First-principles data

| crystal | case | method | remark | d(O–Al) [angstrom] | distance from surface O to the bonded Mo atom of the adsorbate [angstrom] |
|---|---|---|---|---|---|
| hydroxylated α-Al₂O₃(0001) surface with 15.3 bridging OH groups per nm² | surface O atom (bonded to Al, and to Mo of the adsorbate; 0.6 Å above the adsorbate-free surface's top heavy atom) beside the adsorbed product of the step O-MoF5* + H2O → O-MoF4(OH)* + HF (earlier: MoF6 binds at O-H and loses F as HF), adsorbate coverage of 0.73 per nm² | r2SCAN+rVV10 | the product may have lower forms | 2.02 | 1.75 |